First-principles data

At the DFT-HSE06 level, tetragonal Co8Mo(001) in No. 139 (film 3.5 angstroms in thickness) (remark: doubtful) shows a vacuum work function of 4.03 eV. At the DFT-HSE06 level, cubic Rh2ZrSc(110) in No. 225 (film 11.4 angstroms in thickness) shows a vacuum work function of 4.11 eV. At the DFT-HSE06 level, tetragonal PtMo4Ta5(110) in No. 123 (film 6.8 angstroms in thickness) shows a vacuum work function of 4.76 eV. At the DFT-PBEsol level, a (110) thin film of In2ZnPd8 (film thickness ~12 Å, plane indexed on the ordered lattice) shows a vacuum work function of 4.58 eV.